{"compound": "La3SbTe2", "space_group": "Immm, no. 71", "method": "r2SCAN", "magnetic moment [μ_B/atom]": 0.0}
{"compound": "Y5S7", "space_group": "C2/m", "method": "r2SCAN", "incompressibility [GPa]": 82}
{"compound": "Rb2CN2", "space_group": "C2/m", "system": "(001) surface", "method": "r2SCAN", "ionisation energy [eV]": 2.4}
{"compound": "antipovite (Cu5O2(PO4)2)", "method": "r2SCAN+U+rVV10", "bipolar splitting [eV]": 0.00}
{"compound": "Mn3Ir", "space_group": "P63/mmc", "method": "r2SCAN", "incompressibility [GPa]": 136}
{"compound": "Ba3As14", "space_group": "P21/c, no. 14", "method": "r2SCAN", "mass density [g/cc]": 4.92, "formation energy with respect to competing phases [meV atom⁻¹]": -15, "cohesive energy per atom [eV per atom]": 3.29}
{"compound": "AgMnAs2O7", "space_group": "P21/c, no. 14", "method": "r2SCAN+U", "calculated smallest valence-to-conduction band separation at the same k-point [eV]": 1.24}
{"compound": "Fe3Al2Si4", "space_group": "Cmcm", "system": "(150) surface, no spin", "method": "r2SCAN", "work function φ [eV]": 4.8}